{"compound": "Ag2NiCr3Se8", "space_group": "R-3m", "system": "(0001) surface, ending in half a plane of Ni over Ag", "method": "r²SCAN", "moment within spheres of topmost atoms (Ni) [μB]": 0.93, "moment within spheres of topmost atoms (Cr) [μB]": 2.79}
{"compound": "(0001) C40 tantalum disilicide surface", "system": "TaSi2-terminated, with TaSi2 beneath", "method": "r²SCAN", "tensile surface stress averaged over directions [N/m]": 4.0}